First-principles data

crystal	symmetry	system	method	remark	result
near-interfacial dangling bond on a C atom that replaces a top-layer Si and bonds to three other C atoms in SiO2-covered polar-face 4H-SiC (model 4)	-	0.9 Å into the 4H-SiC from interface 1, the Si face, (0001), of 4H-SiC against SiO2, total charge +1, reaction: C-H + H in a bond of the channel → bare C + H2	HISS	one path at one site in one model; the bonds that change differ from those named; the same calculation in HSE06 missed its lab check	reverse barrier 0.78 eV
Si(100)-(2×1), with one H on each dimer atom	-	reaction Si-H* + MoCl5 → Si-MoCl4* + HCl at a full inhibitor layer of butylphosphonic acid (bound by BuPO3H2 + H* → PC4H10O3* + H2; 5.1 per nm²), less one molecule per cell,, 1.18 nm² cell, gas at 10 Pa	transition-state theory on rev-vdW-DF2//r2SCAN+rVV10	not checked against measurements; a higher saddle may lie on the way; an unconfirmed saddle; the separated products may be too high; with estimated vibrations	log10 of the net rate per site in s⁻¹, ignoring competing reactions (250 °C) -23.6; log10 of the net rate per site in s⁻¹, ignoring competing reactions (400 °C) -18.2; log10 of the net rate per site in s⁻¹, ignoring competing reactions (550 °C) -14.8
HfPdGa	No. 190	after r2SCAN structural relaxation	hybrid DFT (HSE06)	-	mean Fermi velocity 3.14 ×10⁵ m/s
gaseous AlMe2(OCH2CF3)⁻	-	doublet, anion of: dimethyl(2,2,2-trifluoroethoxo)aluminium	ωB97X-D3(BJ)	-	shortest Al-C distance (center to ligand) 1.996 Å; longest Al-C distance (center to ligand) 2.009 Å; Al-O distance 1.798 Å; C-Al-C angle 113 degrees; smallest C-Al-O angle 106 degrees; largest C-Al-O angle 108 degrees
adsorbed layer of Si atoms on Co/Si-terminated CoSi(100)	-	supercell area of 1.17 nm²	r2SCAN+rVV10//rev-vdW-DF2	not checked against measurements; at best metastable in rev-vdW-DF2; the slab's lower magnetic state isn't used	mean formation energy per adsorbate (16.2 per nm², against SiH4(g) and H2(g)) -0.22 eV
OH⁻-mediated Si–Si scission of SiH(GeH3)(SiH3)-SiH3 (a cluster representing SiGe) in aqueous medium	-	3 added explicit waters, c(etchant) = 1 mol/L, along the associative path	r2SCAN-D4/SMD//B3LYP-D4	this method missed its lab check; in ωB97M-V/SMD it lies below a neighboring minimum, so is no barrier from that side	Gibbs energy of the third transition state relative to the separated reactants (H transfer, 25 °C) 39.6 kJ/mol
tetragonal (P42/nmc) ZrO2 with Ga on 12.5% of the cation sites and compensating vacancies on 3.12% of the O sites	-	clamped to the polar phase's (001) plane at -2% biaxial strain, in its own lowest orientation, one quasi-random Zr28Ga4O62 cell	DFT (PBEsol)	not checked against measurements; the tetragonal cell is distorted, and is tetragonal only on average	computed band gap (counting any defect levels) 3.68 eV
a free-standing (110) film of 10 cation layers cut from rock salt (Fm-3m) MgO	-	2×2 cell, with 2 × (O replaced by 2 F) on each face per 50 Å² cell	one-shot HSE06 on r2SCAN+rVV10 orbitals and geometries	not checked against measurements; the k-mesh can miss a band edge	electron affinity (from the bulk band edge, mean of both faces) 1.85 eV
amorphous indium gallium zinc oxide with an atomic ratio of In:Ga:Zn = 2:1:1	-	O atom (bonded to 3 In; 3.48 Å from the defect) at an O vacancy (charge 0; the missing O was bonded to 2 In, 1 Ga and 1 Zn; nearest metals Ga at 1.7 Å, In at 2.0 Å, In at 2.2 Å, Zn at 2.2 Å and Zn at 3.1 Å)	DFT (r2SCAN)	not checked against measurements; a learned potential made the glass; it may ionize in a larger cell; with the core hole its sign may differ	initial-state O 1s binding-energy shift (relative to its element's mean in the defect-free film) -0.43 eV; initial-state O 1s binding-energy shift (relative to the same atom without the defect) 0.01 eV
single Co atom on unsupported pristine trigonal-prismatic (1H) monolayer WSe2 at 4% equibiaxial tensile strain	-	adsorption site, 81-atom periodic sheet	HSE06+rVV10 on r2SCAN+rVV10 geometries	-	highest filled level relative to the vacuum (on the atom's side) -4.26 eV; lowest empty level relative to the vacuum (on the atom's side) -3.98 eV
N_O in amorphous In-Ga-Zn-O (In:Ga:Zn = 4:1:1)	-	on a fourfold-coordinated O site with In neighbors at 2.05, 2.18, 2.26 and 2.46 Å in the defect-free host	DD-PBE0	a learned potential made the glass; not checked against measurements, and a related check on crystals missed; a single hole may be bound too weakly; one site in one model	transition level below conduction band (+1/0) 0.87 eV; transition level below conduction band (0/-1) 0.50 eV; transition level above valence band (+1/0) 2.09 eV; transition level above valence band (0/-1) 2.46 eV
elementary step N2H4* + I* → NH2NH* + HI* on Mo(110)	-	-	harmonic transition-state theory on optB88-vdW//rev-vdW-DF2	the same calculation in rev-vdW-DF2 missed its lab check on barriers	log10 of the forward rate constant in s⁻¹ (200 °C, per site at unit coverages) -6.0; log10 of the forward rate constant in s⁻¹ (300 °C, per site at unit coverages) -2.5; log10 of the forward rate constant in s⁻¹ (400 °C, per site at unit coverages) -0.1; log10 of the backward rate constant in s⁻¹ (300 °C, per site at unit coverages) 6.6
the gas-phase dissociative electron attachment e⁻ + SnCl2(OtBu) → SnCl2 + OtBu⁻	-	-	B2GP-PLYP-D3(BJ)//ωB97X-D3(BJ)	not checked against measurements	thermochemical threshold energy at 0 K -0.37 eV
gaseous ZrMeCl	-	name: chloro(methyl)zirconium	CCSD(T)//ωB97X-D3(BJ)	not checked against measurements	anion vertical detachment energy 1.25 eV
reaction Ru(acac)2(CO)2(g) + 6 Zn(C2H5)2(g) → Ru(s) + 6 Zn(g) + 15 C2H4(g) + 6 CO(g) + 7 H2(g)	-	acac: acetylacetonate	r2SCAN+rVV10//rev-vdW-DF2	this method missed its lab check, putting depositions too far uphill	electronic reaction energy 26.19 eV; reaction free energy with each gas at 1 bar (200 °C) 6.33 eV; reaction free energy with each gas at 1 bar (300 °C) 2.72 eV; reaction free energy with each gas at 1 bar (400 °C) -0.86 eV
H2S adsorbed on α-cristobalite SiO2(101) with 4.9 Cl per nm²	-	coverage 0.61 per nm², intact	CCSD(T)-corrected RPA+rSE//r2SCAN+rVV10	not checked against measurements	adsorption energy (negative if bound) -0.21 eV
β-Si3N4(0001) surface with 6.0 NH2/nm² and 6.0 NH/nm²	-	reaction N-H* + N-Hf(NEtMe)3* → (N)2Hf(NEtMe)2* + HNEtMe (later ligand exchange; following N-H* + Hf(NEtMe)4 → N-Hf(NEtMe)3* + HNEtMe; the grafted Hf is bonded to one NH and one NH2 of the surface), 1.50 nm² supercell	transition-state theory on RPBE//r2SCAN+rVV10	r2SCAN+rVV10 missed its lab check on barriers	log10 of the rate constant of crossing the barrier in s⁻¹ (100 °C) 1.6; log10 of the rate constant of crossing the barrier in s⁻¹ (200 °C) 4.0; log10 of the rate constant of crossing the barrier in s⁻¹ (300 °C) 5.5; log10 of the rate constant of crossing the barrier in s⁻¹ (400 °C) 6.6
monoclinic HfO2	No. 14	Ti substituting for Hf neighboring a vacant O site, charge -2, spin 1, on the O site with 4 Hf at a mean 2.20 Å, about C1 symmetry, nucleus: Hf with 7 O at 2.08 to 2.27 Å, 3.39 Å from the atom with the most spin	PBEsol on HSE06 geometries	hardly checked against measurements for such a metal; the isotropic part lacks core polarization	isotropic ¹⁷⁷Hf hyperfine coupling a 6.57 MHz; axial ¹⁷⁷Hf hyperfine coupling b (A∥ = a + 2b) -0.08 MHz
gas-phase dissociative ionization e⁻ + ZnCl2(OMe2) → ZnCl(OMe2)⁺ + Cl + 2 e⁻	-	-	ωB97M-V//ωB97X-D3(BJ)	not checked against measurements	thermochemical threshold energy at 0 K 10.93 eV
gas-phase electron-impact dissociative ionization e + Fe(CO)(NO)2 → Fe(CO)(NO)⁺ + NO + 2e	-	-	PBE0-D3(BJ)//ωB97X-D3(BJ)	not checked against measurements; a ground state's spin is unsure	thermochemical threshold energy at 0 K 9.35 eV
gaseous Mo(CO)4(PF3)	-	name: tetracarbonyl(trifluorophosphine)molybdenum	r2SCAN-D4//ωB97X-D3(BJ)	not checked against measurements	vertical ionization energy 8.73 eV; adiabatic ionization energy 8.46 eV; vertical electron affinity 1.95 eV; adiabatic electron affinity 2.27 eV; anion vertical detachment energy 2.50 eV
chlorotrimethylsilane on the clean Pt(111) surface	-	associative (non-dissociative) adsorption at 0.94 nm⁻²	rev-vdW-DF2	the same calculation in r2SCAN+rVV10 missed its lab check; at best metastable, as a reacted form is lower in r2SCAN+rVV10	adsorption energy (negative if bound) -0.63 eV
amorphous In-Zn-O with In:Zn = 1:3	-	In atom (neighbours O at 2.12, 2.16, 2.21 and 2.24 Å; nearest metal Zn at 3.02 Å; 1.76 Å from the defect) with the most spin in its sphere at an O vacancy (charge +1; the missing O was bonded to 2 In and 2 Zn; nearest metals In at 1.8 Å, Zn at 2.3 Å, In at 2.6 Å, Zn at 3.2 Å and Zn at 3.3 Å)	HSE06 on r2SCAN geometries	a learned potential made the glass; it may ionize in a larger cell; this form is never the stable one in HSE06	net s spin on the atom (in its PAW sphere) 0.155 electrons; net p spin on the atom (in its PAW sphere) 0.084 electrons; net d spin on the atom (in its PAW sphere) 0.004 electrons
vapor-phase conversion of ZnCl2 and SiCl3 into ZnCl and SiCl4 by an abstraction mechanism	-	-	PW6B95-D3(BJ)//ωB97X-D3(BJ)	-	reaction enthalpy at 298 K -29.0 kJ/mol
interstitial O in amorphous InGaZnO4	-	at a site where it rests at charge 0 as a peroxide ion, with O bonded to Ga at 2.05 Å, and O bonded to In at 2.15 Å, In at 2.21 Å, In at 2.65 Å, Fermi level at the conduction band minimum, against ½O2	hybrid DFT (HSE06)	a learned potential made the glass; not checked against measurements, and a related check on crystals missed; one site in one model	formation energy (charge 0) 1.05 eV; formation energy (charge -2) -0.43 eV
amorphous SiBCN with 8% H (modelled as Si28B24N54C8H10)	-	one He atom, at one cell's bottleneck, in a ring of 4 Si, 5 B and 9 N atoms, centred 1.82 Å from the nearest atom of the undisturbed glass, closest contact He to H 1.91 Å	r2SCAN+rVV10	the glass is a bond-switching model	length of the hop over the barrier 3.6 Å; largest net move of an atom of the glass in the hop over the barrier 0.0 Å; barrier of that single hop from its shallower side (at coarser settings) 0.01 eV; barrier of that single hop from its deeper side (at coarser settings) 0.14 eV
amorphous Si2N2O surface with 1.7 NH2/nm², 3.4 OH/nm² and 3.4 NH/nm²	-	etch step (*NH)2(*O)Si(OH) + HCl(g) → (*NH)(*O)SiCl(OH) + *NH2 (HCl breaking the Si-N back bond), fourfold-coordinated Si, initially 1.62/1.66 Å from its O neighbors and 1.70/1.73 Å from its N neighbors, 1.73 Å bond dissociates, 1.18 nm² simulation cell	transition-state theory on RPBE//r2SCAN+rVV10	r2SCAN+rVV10 missed its lab check on barriers; a higher saddle may lie on the way; its edge-sharing tetrahedra may be unusually reactive; one patch of a glass that a learned potential made; one site of one small amorphous model; the saddle covers only a later part of the step; the surface is metastable, as it has a lower form	log10 of the rate of crossing the barrier in s⁻¹ (from the gas at 1 Torr, per free site, 250 °C) -4.4; log10 of the rate of crossing the barrier in s⁻¹ (from the gas at 1 Torr, per free site, 600 °C) -1.7
antipolar orthorhombic (Pbca) HfO2 with Y on 12.5% of the cation sites and compensating vacancies on 3.12% of the O sites, with the dopants filling adjacent cation planes in turn, normal to the polar phase's a axis	-	Hf28Y4O62 supercell, zero stress	DFT (r2SCAN)	not checked against measurements	computed band gap (counting any defect levels) 4.46 eV
amorphous indium gallium zinc oxide with an atomic ratio of In:Ga:Zn = 4:2:3	-	O atom (bonded to 2 In and 1 Zn at 1.99 to 2.04 Å), quenched structure 2, no defects	LAK on r2SCAN geometries	such values missed their lab check; a learned potential made the glass	quadrupole coupling C_Q of ¹⁷O 5.67 MHz
isolated Mo adatom on one Co layer pseudomorphic with Cu(100)	-	-	DFT (PBEsol)	the adatom is metastable, as it's lower once it enters or rearranges the surface; the added element's arrangement is assumed	energy change on exchange with a surface atom -0.064 eV
reaction CH3N* → CH2N* + H* on Si-terminated ZrSi2(021) (axes c < a < b)	-	-	harmonic transition-state theory on r2SCAN+rVV10//rev-vdW-DF2	the same calculation in rev-vdW-DF2 missed its lab check on barriers	log10 of the forward rate constant in s⁻¹ (200 °C) 4.4; log10 of the forward rate constant in s⁻¹ (300 °C) 5.9; log10 of the forward rate constant in s⁻¹ (400 °C) 6.9; log10 of the backward rate constant in s⁻¹ (300 °C, per site at unit coverages) 6.9
gaseous SiCl2(OEt)	-	name: dichloro(ethoxo)silicon	ωB97M-V//ωB97X-D3(BJ)	not checked against measurements	vertical ionization energy 8.38 eV; adiabatic ionization energy 7.03 eV; vertical electron affinity 1.41 eV; adiabatic electron affinity 2.68 eV; anion vertical detachment energy 3.58 eV